At the rev-vdW-DF2 level, Ni(CH3C(O)CHC(CH2)O)(acac) adsorbed on Si-terminated NiSi2(111) (acac: acetylacetonate) (remark: some starts fell apart, so it may be short-lived) shows a shortest bond from adsorbate Ni to surface Si of 2.33 Å, a shortest bond from adsorbate C to surface Si of 1.97 Å, a shortest bond from adsorbate O to surface Si of 1.68 Å, a longest C-C bond length within the adsorbate of 1.51 Å, a longest Ni-O bond length within the adsorbate of 1.93 Å and a longest C-O bond length within the adsorbate of 1.38 Å.
At the rev-vdW-DF2 level, Ni(CH2CCH2)Cp adsorbed on Ni-terminated δ-Ni2Si(100) (axes b < a < c) shows a shortest bond from adsorbate Ni to surface Si of 2.27 Å, a shortest bond from adsorbate Ni to surface Ni of 2.52 Å, a shortest bond from adsorbate C to surface Ni of 2.00 Å, a longest Ni-C bond length within the adsorbate of 2.03 Å and a longest C-C bond length within the adsorbate of 1.51 Å.
According to rev-vdW-DF2, Ni(CO)₄ adsorbed on the Si-precovered (5.2 nm⁻²), Ni/Si-terminated (111) surface of NiSi (slab cell with a surface area of 1.16 nm²) (remark: the surface itself rearranges; an adsorbed state may be short-lived) has a shortest bond from adsorbate Ni to surface Si of 2.39 Å, a shortest bond from adsorbate Ni to surface Ni of 2.53 Å, a shortest bond from adsorbate C to surface Ni of 1.93 Å, a shortest bond from adsorbate C to surface Si of 1.88 Å, a shortest bond from adsorbate O to surface Si of 1.72 Å and a longest Ni-C bond length within the adsorbate of 2.08 Å.